* rhombohedral Ni₃Se₂(011̄2)/wurtzite-stannite Cu₂ZnSiS₄(010) junction: r2SCAN+rVV10 closest atomic contact across the interface 2.40 Å, interfacial dipole shift -0.138 eV
* cuprite Cu₂O(111)/4H SiC(0001)B junction, coincidence cell 2: r2SCAN+rVV10 closest atomic contact across the interface 1.88 Å
* cubic Ir(100)/tetragonal CaMoO₄(001) junction: r2SCAN+rVV10 closest atomic contact across the interface 2.02 Å, interfacial dipole shift 1.25 eV
* I4/mmm WSi2(001) on Pnma LaInO3(100): r2SCAN+rVV10 closest atomic contact across the interface 1.65 Å, interfacial dipole shift 1.23 eV
* Cmmm Nb5B6(010) on I4/mmm Ca4Sb2O(001): r2SCAN+rVV10 closest atomic contact across the interface 2.81 Å, interfacial dipole shift 1.29 eV
* rhombohedral GaF₃(011̄2)/trigonal SiO₂(101̄0) junction: r2SCAN+rVV10 closest atomic contact across the interface 1.63 Å
* rhombohedral LaAlO₃(011̄2)/tetragonal BiOF(001) junction: r2SCAN+rVV10 closest atomic contact across the interface 2.37 Å
* fcc Pt(110)/cubic SiGe(110) junction: r2SCAN+rVV10 closest atomic contact across the interface 2.29 Å, interfacial dipole shift 0.269 eV
* tetragonal FePt(001)/rhombohedral BaTiO₃(112̄0) junction: r2SCAN+rVV10 closest atomic contact across the interface 1.92 Å, interfacial dipole shift 0.555 eV
* perovskite Ti₃AlN(100)/rhombohedral Bi₂Se₃(0001) junction: r2SCAN+rVV10 closest atomic contact across the interface 2.59 Å, interfacial dipole shift -1.47 eV
* Pm-3m YPt3(110) on P-43m Cu3TaTe4(110), fit 2: r2SCAN+rVV10 closest atomic contact across the interface 2.48 Å, interfacial dipole shift 0.00524 eV
* orthorhombic Sr₂PdO₃(001)/tetragonal PbTiO₃(210) junction: r2SCAN+rVV10 closest atomic contact across the interface 1.92 Å, interfacial dipole shift -1.88 eV
* P21/m HfTe3(001) on F-43m AlAs(100), fit 2: r2SCAN+rVV10 closest atomic contact across the interface 2.79 Å, interfacial dipole shift -0.483 eV
* P63/mmc Co(10-10) on P4mm BaTiO3(100): r2SCAN+rVV10 closest atomic contact across the interface 1.92 Å, interfacial dipole shift 0.396 eV
* Fm-3m CoSi2(111) on F-43m BN(110): r2SCAN+rVV10 closest atomic contact across the interface 1.83 Å, interfacial dipole shift 0.287 eV
* P63/mcm Ti5Si3(10-10) on C2/m As2Te3(001): r2SCAN+rVV10 closest atomic contact across the interface 2.35 Å, interfacial dipole shift -0.433 eV
* P63/mmc Ti2AlN(0001) on F-43m InAs(111)A: r2SCAN+rVV10 closest atomic contact across the interface 2.59 Å, interfacial dipole shift 0.762 eV
* P4/mmm NbIr(101) on P63/mmc InGaO3(0001): r2SCAN+rVV10 closest atomic contact across the interface 1.97 Å, interfacial dipole shift 0.0652 eV
* tetragonal MoO₂(100)/monoclinic Ga₂O₃(100) junction: r2SCAN+rVV10 closest atomic contact across the interface 2.46 Å, interfacial dipole shift -0.277 eV
* P63/mmc Re(10-10) on Fm-3m BaO(100): r2SCAN+rVV10 closest atomic contact across the interface 1.95 Å, interfacial dipole shift 3.90 eV
* Im-3m Nb(111) on C2/c Al2Ge2O7(100): r2SCAN+rVV10 closest atomic contact across the interface 1.92 Å, interfacial dipole shift -1.53 eV
* fcc Au(111)/monoclinic PrNbO₄(221̄) junction: r2SCAN+rVV10 closest atomic contact across the interface 2.17 Å, interfacial dipole shift 0.522 eV
* Pm-3m TiRu(111) on P-3m1 AgScSe2(0001), fit 2: r2SCAN+rVV10 closest atomic contact across the interface 2.59 Å, interfacial dipole shift 1.20 eV
* Pm-3m ZrRu(100) on P-4m2 InGaAs2(100) [zincblende (110)], fit 4: r2SCAN+rVV10 closest atomic contact across the interface 2.45 Å, interfacial dipole shift -0.609 eV